Task: estimate the the bands' velocities (r²SCAN, with PBEsol's spin-orbit correction) result for Ta₆C₃N (R3).
Answer: unscreened plasma frequency ωp from the r²SCAN functional 3.05 eV

Q: What does r2SCAN meta-GGA give for Pt2RhGe (Fmmm)?
A: The unscreened plasma frequency ωp from the r²SCAN functional is 3.15 eV, the electrical resistivity of a square nanowire 8 nm wide at 300 K (r2SCAN) is 60.6 μΩ cm, the r2SCAN electron-phonon resistivity at 77 K in the Ziman approximation is 11.13 μΩ cm, the electron transport lifetime τtr at 300 K (Drude model, r2SCAN) is 8.3 fs, the r2SCAN relative temperature coefficient of the electron-phonon resistivity, d(ln ρ)/dT, at 300 K is 0.351 % per K and the ρ_max/ρ_min over crystal directions in r2SCAN is 1.49.

Task: estimate the r2SCAN meta-GGA result for Ni₃RhAl₄ (P4/mmm).
Answer: unscreened plasma frequency ωp from the r²SCAN functional 5.64 eV, electrical resistivity of a square nanowire 8 nm wide at 300 K (r2SCAN) 17.9 μΩ cm, resistivity due to phonon scattering at 77 K, calculated with Ziman's formula 1.05 μΩ cm, electron transport lifetime τtr at 300 K (Drude model, r2SCAN) 20.5 fs, r2SCAN relative temperature coefficient of the electron-phonon resistivity, d(ln ρ)/dT, at 300 K 0.374 % per K and ρ_max/ρ_min over crystal directions in r2SCAN 1.12

Q: What does the bands' velocities (r²SCAN, with PBEsol's spin-orbit correction) give for TlCu₄S₃ (P4/mmm)?
A: The unscreened plasma frequency ωp from the r²SCAN functional is 2.20 eV.

Task: estimate the r2SCAN meta-GGA result for V₂C (P3̄m1).
Answer: unscreened plasma frequency ωp from the r²SCAN functional 2.75 eV, electrical resistivity of a square nanowire 8 nm wide at 300 K (r2SCAN) 47.6 μΩ cm, r2SCAN electron-phonon resistivity at 77 K in the Ziman approximation 1.88 μΩ cm, electron transport lifetime τtr at 300 K (Drude model, r2SCAN) 26.9 fs, r2SCAN relative temperature coefficient of the electron-phonon resistivity, d(ln ρ)/dT, at 300 K 0.439 % per K and ρ_max/ρ_min over crystal directions in r2SCAN 1.21

Task: estimate the r2SCAN meta-GGA result for W₃Mo₁₃ (Amm2).
Answer: unscreened plasma frequency ωp from the r²SCAN functional 7.50 eV, electrical resistivity of a square nanowire 8 nm wide at 300 K (r2SCAN) 16.9 μΩ cm, r2SCAN electron-phonon resistivity at 77 K in the Ziman approximation 0.80 μΩ cm, electron transport lifetime τtr at 300 K (Drude model, r2SCAN) 11.9 fs, r2SCAN relative temperature coefficient of the electron-phonon resistivity, d(ln ρ)/dT, at 300 K 0.380 % per K and ρ_max/ρ_min over crystal directions in r2SCAN 1.01

Task: estimate the the bands' velocities (r²SCAN, with PBEsol's spin-orbit correction) result for hP12-WB₂ (P6₃/mmc).
Answer: unscreened plasma frequency ωp from the r²SCAN functional 5.53 eV

Q: What does r2SCAN meta-GGA give for Sc₂Ti₃Si₄ (P2₁/c)?
A: The unscreened plasma frequency ωp from the r²SCAN functional is 2.14 eV, the electrical resistivity of a square nanowire 8 nm wide at 300 K (r2SCAN) is 83.1 μΩ cm, the r2SCAN electron-phonon resistivity at 77 K in the Ziman approximation is 5.51 μΩ cm, the electron transport lifetime τtr at 300 K (Drude model, r2SCAN) is 16.6 fs, the r2SCAN relative temperature coefficient of the electron-phonon resistivity, d(ln ρ)/dT, at 300 K is 0.407 % per K and the ρ_max/ρ_min over crystal directions is 1.26.

Q: What does the bands' velocities (r²SCAN, with PBEsol's spin-orbit correction) give for Pt₃TlAs (P4mm)?
A: The unscreened plasma frequency ωp from the r²SCAN functional is 2.95 eV.

Task: estimate the r2SCAN meta-GGA result for Zr₂CN (R3̄m).
Answer: unscreened plasma frequency ωp from the r²SCAN functional 6.55 eV, electrical resistivity of a square nanowire 8 nm wide at 300 K (r2SCAN) 26.9 μΩ cm, r2SCAN electron-phonon resistivity at 77 K in the Ziman approximation 0.80 μΩ cm, electron transport lifetime τtr at 300 K (Drude model, r2SCAN) 8.9 fs, r2SCAN relative temperature coefficient of the electron-phonon resistivity, d(ln ρ)/dT, at 300 K 0.475 % per K and ρ_max/ρ_min over crystal directions 1.04

Q: What does the bands' velocities (r²SCAN, with PBEsol's spin-orbit correction) give for PdAuTl2 (P-3m1)?
A: The unscreened plasma frequency ωp from the r²SCAN functional is 6.33 eV.

Task: estimate the r2SCAN meta-GGA result for CaLaNi (Cmcm).
Answer: unscreened plasma frequency ωp from the r²SCAN functional 3.35 eV, electrical resistivity of a square nanowire 8 nm wide at 300 K (r2SCAN) 55.1 μΩ cm, r2SCAN electron-phonon resistivity at 77 K in the Ziman approximation 14.08 μΩ cm, electron transport lifetime τtr at 300 K (Drude model, r2SCAN) 6.9 fs, r2SCAN relative temperature coefficient of the electron-phonon resistivity, d(ln ρ)/dT, at 300 K 0.340 % per K and ρ_max/ρ_min over crystal directions 1.95

Q: What does r2SCAN meta-GGA give for Sc₅Ge₃ (P6₃/mcm)?
A: The unscreened plasma frequency ωp from the r²SCAN functional is 1.71 eV, the electrical resistivity of a square nanowire 8 nm wide at 300 K (r2SCAN) is 111.2 μΩ cm, the r2SCAN electron-phonon resistivity at 77 K in the Ziman approximation is 11.21 μΩ cm, the electron transport lifetime τtr at 300 K (Drude model, r2SCAN) is 19.4 fs, the temperature coefficient of the phonon-limited resistivity at 300 K is 0.376 % per K and the ρ_max/ρ_min over crystal directions in r2SCAN is 1.03.

Task: estimate the the bands' velocities (r²SCAN, with PBEsol's spin-orbit correction) result for LiMgPdSn (F-43m).
Answer: unscreened plasma frequency ωp from the r²SCAN functional 6.45 eV

Q: What does r2SCAN meta-GGA give for Sc₅CS₄ (I4/m)?
A: The unscreened plasma frequency ωp from the r²SCAN functional is 4.59 eV, the electrical resistivity of a square nanowire 8 nm wide at 300 K (r2SCAN) is 32.0 μΩ cm, the r2SCAN electron-phonon resistivity at 77 K in the Ziman approximation is 2.63 μΩ cm, the electron transport lifetime τtr at 300 K (Drude model, r2SCAN) is 9.5 fs, the r2SCAN relative temperature coefficient of the electron-phonon resistivity, d(ln ρ)/dT, at 300 K is 0.398 % per K and the ρ_max/ρ_min over crystal directions in r2SCAN is 1.13.